rigid-ion Morse (force field) predicts that tetragonal Zn4SnSiO8 (I-4) has a bulk modulus of 121 GPa.
DFT (PBEsol) predicts that trigonal Rb2LaScS4 (P-3m1) has a lowest optical phonon at the zone centre (negative if imaginary) of 47.17 cm⁻¹, a mean electronic relative permittivity of 5.389, a long-wavelength refractive index (mean over directions) of 2.321 and a birefringence (extraordinary less ordinary index) of -0.317.
MACE-MPA-0 (machine-learned potential) predicts that rhombohedral Pd2CuSn4 (R-3m) (+1.6% equibiaxial strain in (10-10)) has a lowest optical phonon at the zone centre (negative if imaginary) of 46.01 cm⁻¹.
DFT (PBEsol) predicts that rhombohedral NaRuO3 (R-3c) has an energy of formation of -1.2 eV per atom.